BaSrPdAu in F-43m | DFT (r2SCAN) | average net Bader charge per Ba atom: 1.18 e | average net Bader charge per Sr atom: 1.34 e | average net Bader charge per Pd atom: -1.30 e | average net Bader charge per Au atom: -1.22 e
Pd8Al2Si in C2/m | DFT (r2SCAN) | absorptive part of the interband relative permittivity at 0.5 eV: 90 | absorptive part of the interband relative permittivity at 0.75 eV: 46 | absorptive part of the interband relative permittivity at 1 eV: 30 | absorptive part of the interband relative permittivity at 1.25 eV: 26 | absorptive part of the interband relative permittivity at 1.5 eV: 23 | absorptive part of the interband relative permittivity at 2 eV: 19
C22H32Cl2Cu2N6O10 in P-1 | r2SCAN+rVV10 | ΔE_hull: 423 meV per atom | E_coh: 4.39 eV/atom | density ρ: 1.91 g/cc
NaHg2AcF8 in P2/m | DFT (r2SCAN) | Hg 5d PDOS per atom integrated over occupied states: 9.9 | centroid of the occupied Hg 5d PDOS (E_VBM = 0): -3.47 eV | Ac 6d PDOS per atom integrated over occupied states: 0.9 | centroid of the occupied Ac 6d PDOS (E_VBM = 0): -2.87 eV | Ac 5f PDOS per atom integrated over occupied states: 0.4 | centroid of the occupied Ac 5f PDOS (E_VBM = 0): -2.41 eV